{"formula": "CaAlGe", "sg": "P63/mmc", "xc": "r2SCAN", "distance between the nearest aluminum and germanium atoms [Å]": 2.52, "distance between the nearest calcium and aluminum atoms [Å]": 3.02, "distance between the nearest calcium and germanium atoms [Å]": 3.14}
{"formula": "orthorhombic lanthanum cerium selenide LaCeSe3", "sg": "Pnma, orthorhombic", "xc": "r2SCAN+rVV10", "distance between the nearest cerium and selenium atoms [Å]": 2.97, "distance between the nearest lanthanum and selenium atoms [Å]": 2.99}
{"formula": "Zr3Ge2", "sg": "P4/mbm", "xc": "r2SCAN", "Ge–Ge nearest-neighbor distance [Å]": 2.63, "distance between the nearest zirconium and germanium atoms [Å]": 2.77}
{"formula": "monoclinic barium platinum nitride Ba5PtN", "sg": "C2/c, monoclinic", "xc": "r2SCAN", "distance between the nearest barium and nitrogen atoms [Å]": 2.48, "distance between the nearest barium and platinum atoms [Å]": 3.12}
{"formula": "triclinic C16H13ClO3S", "sg": "P-1, triclinic", "xc": "r2SCAN+rVV10", "distance between the nearest carbon and hydrogen atoms [Å]": 1.08, "distance between the nearest carbon and oxygen atoms [Å]": 1.36, "C–C nearest-neighbor distance [Å]": 1.37, "distance between the nearest oxygen and sulfur atoms [Å]": 1.44, "distance between the nearest carbon and chlorine atoms [Å]": 1.74}
{"formula": "C11H15N5S", "sg": "P-1", "xc": "r2SCAN+rVV10", "distance between the nearest hydrogen and nitrogen atoms [Å]": 1.02, "distance between the nearest carbon and hydrogen atoms [Å]": 1.08, "distance between the nearest carbon and nitrogen atoms [Å]": 1.18, "distance between the nearest carbon and sulfur atoms [Å]": 1.81}
{"formula": "monoclinic C3H5LiO4", "sg": "P21/c, monoclinic", "xc": "r2SCAN+rVV10", "distance between the nearest hydrogen and oxygen atoms [Å]": 0.99, "distance between the nearest hydrogen and carbon atoms [Å]": 1.09, "distance between the nearest carbon and oxygen atoms [Å]": 1.26, "distance between the nearest lithium and oxygen atoms [Å]": 1.90}
{"formula": "tetragonal intermetallic Ti4PdZn5", "sg": "P4/mmm, tetragonal", "xc": "r2SCAN", "distance between the nearest palladium and zinc atoms [Å]": 2.61, "distance between the nearest titanium and zinc atoms [Å]": 2.69}
{"formula": "Ac3Tc2O10", "sg": "C2/m", "xc": "r2SCAN", "distance between the nearest technetium and oxygen atoms [Å]": 1.85, "distance between the nearest actinium and oxygen atoms [Å]": 2.47}
{"formula": "monoclinic C4H8CdCl2N8", "sg": "P21/c, monoclinic", "xc": "r2SCAN+rVV10", "distance between the nearest nitrogen and hydrogen atoms [Å]": 1.01, "distance between the nearest carbon and nitrogen atoms [Å]": 1.18, "distance between the nearest hydrogen and chlorine atoms [Å]": 2.24, "distance between the nearest cadmium and nitrogen atoms [Å]": 2.30}
{"formula": "monoclinic Ba4SeSI2", "sg": "P2/m, monoclinic", "xc": "r2SCAN+rVV10", "distance between the nearest barium and sulfur atoms [Å]": 3.14, "distance between the nearest barium and selenium atoms [Å]": 3.21, "distance between the nearest barium and iodine atoms [Å]": 3.51}
{"formula": "trigonal intermetallic Ti3NbIn2", "sg": "P-3m1, trigonal", "xc": "r2SCAN", "distance between the nearest titanium and indium atoms [Å]": 2.79, "distance between the nearest titanium and niobium atoms [Å]": 2.88}
{"formula": "hexagonal intermetallic SrPd3Ag2", "sg": "P6/mmm, hexagonal", "xc": "r2SCAN", "distance between the nearest palladium and silver atoms [Å]": 2.74, "distance between the nearest strontium and silver atoms [Å]": 3.19}
{"formula": "Y2HfGe2", "sg": "P4/mbm", "xc": "r2SCAN", "distance between the nearest hafnium and germanium atoms [Å]": 2.85, "distance between the nearest yttrium and germanium atoms [Å]": 2.90}
{"formula": "Sr2RuIrIn4", "sg": "Amm2", "xc": "r2SCAN", "distance between the nearest iridium and indium atoms [Å]": 2.76, "distance between the nearest ruthenium and indium atoms [Å]": 2.76, "distance between the nearest strontium and ruthenium atoms [Å]": 3.09, "distance between the nearest strontium and iridium atoms [Å]": 3.11}
{"formula": "CuGa2O4", "sg": "P4122", "xc": "r2SCAN+U", "distance between the nearest gallium and oxygen atoms [Å]": 1.84, "distance between the nearest copper and oxygen atoms [Å]": 1.97}